DFT results

According to HSE06, K6Ta3Nb3O12(BO3)4 in Pm has a theoretical lowest direct bandgap of 3.94 eV and a theoretical E$_g$^SOC of 3.77 eV. According to r²SCAN+rVV10, Na$_2$SnBrCl$_3$ in Imm2 has a mean atomic volume of 27 Å^3/atom. At the an optimally tuned hybrid (PBE-based, with a spin-orbit correction) level, orthorhombic-I ZrO2 in Pbca shows a theoretical band gap indirectness (E$_{dir}$ − E$_g$) from the optimally tuned hybrid of 0.14 eV. At the PBEsol level, the (1 1 0) surface of C15 ZrV$_2$ in Fd$\bar{3}$m shows a workfunction of 3.8 eV.